Computed values

At the ωB97M-V/SMD//B3LYP-D4 with 12 explicit outer waters level, aqueous [Cu(C3H6NO2)(H2O)3]⁺ (square pyramidal, doublet, ligand bound by 1 amine N and 1 carboxyl O; ligand, in any protonation state: L-alaninate) shows a total intrinsic atomic orbital charge on the outer waters of 0.32 e.
At the RPBE on r2SCAN+rVV10 geometries level, Pt/1T-HfS₂ monolayer with one upper-face S monovacancy (one Pt atom, no substrate) (remark: not checked against measurements) shows a barrier to pass through the sheet from where it lands (from above) of 3.15 eV and a barrier to pass through the sheet from where it lands (from below) of 1.07 eV.
At the PBE0-D3(BJ)//ωB97X-D3(BJ) level, the gas-phase dissociative electron attachment e⁻ + InMe2 → InMe + CH3⁻ (remark: not checked against measurements) shows a thermochemical threshold energy at 0 K of 1.19 eV.
At the CCSD(T)//ωB97X-D3(BJ) level, the gas-phase dissociative electron attachment e⁻ + BCl2(NCO) → BCl(NCO)⁻ + Cl (remark: not checked against measurements) shows a thermochemical threshold energy at 0 K of 3.68 eV.
According to rev-vdW-DF2, the (111) surface of IrSi in Pnma (outer planes as cut: Ir/Si/Ir/Si2 at depths of 0.0/0.8/1.1/1.2 Å, axes: 5.6 × 3.3 × 6.3 Å) (remark: not checked against measurements) has a surface energy of 2.13 J/m².
At the r2SCAN-D4/SMD//B3LYP-D4 level, aqueous Si–N bond cleavage by H2O, assisted by H₃PO₄, in the hydrogen-rich nitride or polysilazane cluster model SiH₂(NH₂)-NHSiH₃ (associative attack at 1 molar etchant, with 3 more water molecules included explicitly) (remark: this method missed its lab check; the change with temperature is unreliable; probably overstates the barrier, as another protonated group would leave first; ωB97M-V's Si-N barriers are far below those from measured etch rates) shows a log10 of the Eyring rate per bond in s⁻¹ (80 °C, 1 mol/L of etchant) of 8.2 and a log10 of the Eyring rate per bond in s⁻¹ (160 °C, 1 mol/L of etchant) of 8.6.
According to HSE06-D3(BJ)//r2SCAN+rVV10, MoCl5 adsorbed on a full inhibitor layer of 1,2,4-triazole (bound by triazole + OH* → C2H2N3* + H2O; 2.7 per nm²) on OH-terminated amorphous Al₂O₃ (7.2 OH nm⁻²) (A = 1.11 nm² per cell) (remark: not checked against measurements; one patch of a glass that a learned potential made; the slab has a lower form) has a molecular adsorption energy (negative if bound) of -1.76 eV.
According to HSE06 on r2SCAN geometries, an O atom (bonded to 1 In and 2 Ga at 1.79 to 2.30 Å) in amorphous In-Ga-Zn oxide (In:Ga:Zn = 1:3:2) (defect-free, quenched sample 7) (remark: such values missed their lab check; a learned potential made the glass) has a quadrupole coupling C_Q of ¹⁷O of 5.92 MHz.